Simulation summary

## Ba6Re2N6O (R-3), +1.6% biaxial strain in the (0001) plane
BLYP results
total magnetic moment per atom: 0.00 Bohr magnetons per atom

## GaAl7P2As6 (Pm)
LAK results
calculated direct gap Eg,dir: 2.145 eV